At the HSE06 hybrid DFT level, tetragonal AgInSiS4 (space group I-4, No. 82) shows a magnetic moment per atom of 0.0 μB per atom.

According to PET-OMat, by classical dynamics, monoclinic Sr12Zn2Co6O25 (space group C2/m, No. 12) (temperature: 1200) has a mean α_L (300–1200 K) from uMLIP molecular dynamics of 32.9 10⁻⁶/K.

According to PBEsol+DMFT at 300 K with a fixed double counting, Co3Ga2Sn2 (space group Immm) (double counting: fixed, bands: pbesol, kelvin: 300) has a smaller of the magnetic-ion shares of the valence and conduction band edge states in DMFT, taken as 0 when no gap exists or a wide band sets it of 0.00 %.

According to r2SCAN meta-GGA, orthorhombic Tc2Si (space group Pnma, No. 62) (remark: the magnetic order is undecided) has a magnetic moment per atom of 0.0 μB per atom.

According to r2SCAN meta-GGA, monoclinic Th2C2Se (space group C2/c, No. 15) has a rigidity modulus of 55 GPa and an E of 141 GPa.

According to r2SCAN meta-GGA, B2 CaO (221) has a valence band maximum below the vacuum level of 4.0 eV.

At the r2SCAN meta-GGA level, monoclinic Sc6Te2Se (001) (space group C2/m, No. 12) shows a surface energy σ of 0.9 J/m².

According to r2SCAN meta-GGA, tetragonal Zr3Te2 (space group I4/mmm, No. 139) has a gravimetric H2 uptake in the first step of 0.19 %.